Simulation summary

DFT (PBEsol) run on Pb2Zn2SeTe3 [P-4m2] (remark: without LO-TO splitting) finished: highest-frequency Γ mode without LO–TO splitting = 184 cm⁻¹
TASK run on C2H12Ga2N2 [P21/c], P = 2 GPa finished: calculated smallest valence-to-conduction band gap at the same k-point = 6.468 eV
HSE06 hybrid DFT run on Sc2S3 [Fddd], +0.8% strain applied along the [001] axis (remark: doubtful) finished: average electron effective mass = 0.46 mₑ
SevenNet-0 (machine-learned potential) run on ordered InAs0.875Sb0.125 [R3] finished: E_f = -0.12 eV atom⁻¹
OFR2 run on AgSc4AlSe8 [P-42m], uniaxial ε_[100] = +2.4%, ε_⊥ = 0 finished: average electron effective mass = 2.25 mₑ
PET-OMat-S (machine-learned potential) run on Sc4RhCu2In [R-3m], shear strain of +3% between the [0001] and [1-100] directions finished: strain energy E_s = 1.827 meV/atom, shearing stress (τ) = 1.041 GPa
r2SCAN meta-GGA run on CaGaSn4 [Immm] finished: E_f = -0.19 eV atom⁻¹
OFR2 run on ordered In2.5Al0.5N2P [P3m1] finished: electronic DOS in a window of about ±0.4 eV centered on the Fermi energy = 0.092 states/eV per atom